First-principles data

With PET-OMat-S (machine-learned potential), we obtain for the (100) CaCoGe2Mn surface (space group I-4m2) (7.9 Å thick film) a specific surface energy of 1.3 J m-2.

With BEEF-vdW, we obtain for the (10-10) surface of IrRhPd (space group P-3m1) (9.4 Å film) (remark: doubtful: it includes the strain energy of another functional's geometry) a specific surface energy of 2.1 J m-2.

Calculations on the (010) HOSeY surface (space group P21/m) (17.8 Å thick film) with HSE06 hybrid DFT yield a specific surface energy of 0.6 J m-2.

With HISS, we obtain for the (001) KO3Tc surface (space group P21/m) (6.5 Å thick film) (remark: doubtful: it includes the strain energy of another functional's geometry) a specific surface energy of 0.1 J m-2.

With r2SCAN meta-GGA, we obtain for the (11-20) O6SnSrTe surface (space group P312) (5.3 Å thick film) a specific surface energy of 1.2 J m-2.

Calculations on the (010) calcium dioxide surface (space group C2/c) (3.5 Å thick film) with HSE06 hybrid DFT yield a specific surface energy of 1.0 J m-2.

Calculations on the (010) AsSY surface (space group Pnma) (7.5 Å thick film) with SCAN+rVV10 (remark: doubtful: it includes the strain energy of another functional's geometry) yield a specific surface energy of 1.1 J m-2.

Calculations on the (100) InLu2Ni2 surface (space group P4/mbm) (3.6 Å thick film) with HSE06 hybrid DFT (remark: doubtful: it includes the strain energy of another functional's geometry) yield a specific surface energy of 1.3 J m-2.

With r2SCAN meta-GGA, we obtain for the (11-20) face of barium hexafluoronickelate(IV) (space group R-3m) (11.0 Å thick film) a specific surface energy of 0.3 J m-2.

Calculations on the (100) CaCu2GeSe4 surface (space group I-42m) (12.2 Å thick film) with DFT-LDA (remark: doubtful: it includes the strain energy of another functional's geometry) yield a specific surface energy of 0.8 J m-2.

Calculations on the (11-20) IrSr2Zn surface (space group R3m) (6.5 Å thick film) with MACE-MPA-0 (machine-learned potential) yield a specific surface energy of 0.6 J m-2.

With r2SCAN meta-GGA, we obtain for the (100) MoN3Y surface (space group Ama2) (3.7 Å thick film) a specific surface energy of 1.2 J m-2.

With SOGGA, we obtain for the (001) surface of Sc2Zr2N3 (space group C2/m) (5.4 Å film) (remark: doubtful: it includes the strain energy of another functional's geometry) a specific surface energy of 2.3 J m-2.

Calculations on the (11-20) Ga4HgSb4Te surface (space group R3m) (6.5 Å thick film) with HSE06 hybrid DFT yield a specific surface energy of 0.4 J m-2.

With rev-vdW-DF2, we obtain for the (110) TeY5 surface (space group P4/mmm) (13.4 Å thick film) (remark: doubtful: it includes the strain energy of another functional's geometry) a specific surface energy of 1.0 J m-2.

Calculations on the (11-20) H3LiMg surface (space group R-3) (5.0 Å thick film) with r2SCAN meta-GGA yield a specific surface energy of 0.6 J m-2.